compound & symmetry & case & theory & ¹⁷O quadrupole coupling constant [MHz] & net unpaired spin inside the atomic Voronoi polyhedron [electrons] \\
\hline
monoclinic hafnium dioxide & P21/c & Ru_Hf center, charge +1, spin 3/2, about C1 symmetry, nucleus: O with 1 Ru at 1.87 Å and 2 Hf at 2.13 to 2.20 Å, 1.87 Å from the atom with the most spin & r²SCAN on HSE06 geometries & -4.51 & 0.218 \\
alpha-quartz SiO2 & P3221 & C on O's site next to interstitial Cu, charge 0, spin 1/2, about C1 symmetry, nucleus: O with 2 Si at 1.61 to 1.63 Å, 3.71 Å from the atom with the most spin & r²SCAN on HSE06 geometries & -5.38 & 0.006 \\